Computed values

- (001)-oriented monoclinic HfO<sub>2</sub> on amorphous SiO<sub>2</sub>, Hf atom (bonded to 6 O at 1.97 to 2.19 Å; 2.4 Å from the defect's centre; 1.2 Å into the monoclinic HfO2 from the interface) at an O vacancy (charge +2; 0.8 Å into the monoclinic HfO2 from the interface) in a stack: HSE06 ΔSCF (remark: atoms' shifts narrowly missed their lab check; one small model of the interface; the frozen core made Hf's shifts 21% too large in test molecules) ΔE<sub>B</sub>(Hf 4f) relative to the average inside defect-free monoclinic HfO<sub>2</sub> 0.81 eV
- monoclinic HfO<sub>2</sub>(010) with platinum(111) top and bottom electrodes, Hf atom (bonded to 4 O at 1.97 to 2.08 Å, 1 Pt at 2.67 Å and 1 N at 2.74 Å; bonded to the added N; 2.5 Å into the monoclinic HfO2(010) from the electrode's outer plane) at interstitial N (1.2 Å outside the electrode's outer plane) in a stack: LAK ΔSCF on r2SCAN geometries (remark: atoms' shifts narrowly missed their lab check; one small model of the interface; the shift's zero is unsure by a few tenths of an eV; the frozen core made Hf's shifts 21% too large in test molecules) Hf 4f binding energy shift referenced to the average in defect-free monoclinic HfO<sub>2</sub>(010) at 3–5.5 Å from the metal -0.46 eV
- (110) silicon with HfO<sub>2</sub> over an interlayer of SiO<sub>2</sub>, Hf atom (bonded to 5 O at 2.02 to 2.11 Å; 3.3 Å from the defect's centre; 3.5 Å into the amorphous HfO2 from the SiO2/HfO2 interface nearest the channel's lower face) at interstitial H (charge +1; 5.2 Å into the amorphous HfO2 from the SiO2/HfO2 interface nearest the channel's lower face) in a stack: HSE06 ΔSCF (remark: atoms' shifts narrowly missed their lab check; one small model of the interface; includes a wider rearrangement of the stack; without the defect, a final state kept from drawing electrons into an empty level; a final state kept from drawing electrons into an empty level; the frozen core made Hf's shifts 21% too large in test molecules) E<sub>B</sub>(Hf 4f, with defect) − E<sub>B</sub>(Hf 4f, same atom without defect) 0.78 eV
- amorphous Hf0.5Zr0.5O2 on amorphous SiO2, Hf atom (bonded to 6 O at 1.97 to 2.51 Å; 2.6 Å from the defect's centre; 0.7 Å into the amorphous Hf0.5Zr0.5O2 from the interface) at an O vacancy (charge +2; 2.7 Å into the amorphous Hf0.5Zr0.5O2 from the interface) in a stack: r2SCAN ΔSCF on HSE06 geometries (remark: atoms' shifts narrowly missed their lab check; one small model of the interface; includes a wider rearrangement of the stack; atoms move off their sites; the frozen core made Hf's shifts 21% too large in test molecules) E<sub>B</sub>(Hf 4f, with defect) − E<sub>B</sub>(Hf 4f, same atom without defect) 0.97 eV
- a-HfO<sub>2</sub>/a-In<sub>3</sub>GaZn<sub>2</sub>O<sub>8</sub> stack, Hf atom (bonded to 5 O at 2.00 to 2.19 Å and 1 N at 2.17 Å; bonded to the added N; 1.5 Å into the amorphous HfO2 from the interface) at N on O's site with added H (charge 0; 0.9 Å into the amorphous In3GaZn2O8 from the interface) in a stack: r2SCAN ΔSCF on HSE06 geometries (remark: atoms' shifts narrowly missed their lab check; one small model of the interface; the frozen core made Hf's shifts 21% too large in test molecules) Hf 4f chemical shift from the average binding energy in the bulk-like region of the amorphous HfO<sub>2</sub> in the absence of the defect -0.34 eV
- stack of HfO<sub>2</sub> (monoclinic, (010) orientation) between TiN(001) electrodes with its oxygen content raised by 7.5 atoms/nm², Hf atom (bonded to 6 O at 1.94 to 2.23 Å; 2.9 Å from the defect's centre; 3.0 Å into the monoclinic HfO2(010) from the electrode's outer plane) at H on O's site (2.0 Å into the monoclinic HfO2(010) from the electrode's outer plane) in a stack: LAK ΔSCF on r2SCAN geometries (remark: atoms' shifts narrowly missed their lab check; one small model of the interface; includes a wider rearrangement of the stack; atoms move off their sites; the frozen core made Hf's shifts 21% too large in test molecules) E<sub>B</sub>(Hf 4f, with defect) − E<sub>B</sub>(Hf 4f, same atom without defect) 0.00 eV
- a-HfO<sub>2</sub>/a-InGaZn<sub>4</sub>O<sub>7</sub> stack, added Hf atom (bonded to 6 O at 2.02 to 2.17 Å; 2.0 Å into the amorphous InGaZn4O7 from the interface) at Hf on Zn's site with added H (charge +3; 3.5 Å into the amorphous InGaZn4O7 from the interface) in a stack: HSE06 ΔSCF (remark: atoms' shifts narrowly missed their lab check; one small model of the interface; includes a wider rearrangement of the stack; the frozen core made Hf's shifts 21% too large in test molecules; includes this model's interface dipole) Hf 4f chemical shift from the average binding energy in the bulk-like region of the amorphous HfO<sub>2</sub> in the absence of the defect 0.32 eV
- a-HfO<sub>2</sub>/a-InGa<sub>3</sub>Zn<sub>2</sub>O<sub>8</sub> stack, Hf atom (bonded to 7 O at 2.00 to 2.44 Å; 3.0 Å from the defect's centre; 3.1 Å into the amorphous HfO2 from the interface) at an O vacancy (charge +2; 1.1 Å into the amorphous HfO2 from the interface) in a stack: PBEsol ΔSCF on HSE06 geometries (remark: atoms' shifts narrowly missed their lab check; one small model of the interface; includes a wider rearrangement of the stack; the frozen core made Hf's shifts 21% too large in test molecules) E<sub>B</sub>(Hf 4f, with defect) − E<sub>B</sub>(Hf 4f, same atom without defect) 0.46 eV, initial-state term of ΔE<sub>B</sub>(Hf 4f) relative to the same atom in the defect-free model 0.49 eV, final-state term of ΔE<sub>B</sub>(Hf 4f) relative to the same atom in the defect-free model -0.03 eV
- amorphous HfO<sub>2</sub> film on a monolayer of WS<sub>2</sub>, Hf atom (bonded to 7 O at 2.03 to 2.26 Å; 2.7 Å from the defect's centre; 4.8 Å into the amorphous HfO2 from the interface) at interstitial H (charge +1; 5.8 Å into the amorphous HfO2 from the interface) in a stack: r2SCAN ΔSCF on HSE06+D3(BJ) geometries (remark: atoms' shifts narrowly missed their lab check; one small model of the interface; the frozen core made Hf's shifts 21% too large in test molecules) E<sub>B</sub>(Hf 4f, with defect) − E<sub>B</sub>(Hf 4f, same atom without defect) 0.38 eV